Simulation summary

formula	space group	functional	remark	N(E) within ~0.2 eV of EF [states/eV per atom]	DOS spin polarization near EF [%]	largest on-site spin moment [μ_B]
CrRuCo₄Al₂	R3̄m, rhombohedral	HSE	doubtful: the cell isn't fully relaxed	0.472	-13.52	3.089